We ran HSE06 on an H interstitial near where pseudomorphic In0.5Ga0.5P meets the (001) face of GaAs (interface 1, 7.1 Å into the GaAs, charge-dependent bonding: 1 As + 1 Ga (q = +1), 1 Ga (q = -1)) (remark: one site in one model; a metastable level; this method missed its lab check) and found that its position of the vertical +1 → 0 level above the top of the valence band of GaAs is 1.48 eV, its reorganization energy in the final charge state, q = +1 → 0 is 0.24 eV, its position of the vertical 0 → +1 level above the top of the valence band of GaAs is 0.87 eV, its reorganization energy in the final charge state, q = 0 → +1 is 0.36 eV and its mass-weighted atomic displacement on charge capture or emission, ΔQ (+1/0) is 2.9 amu^½ Å.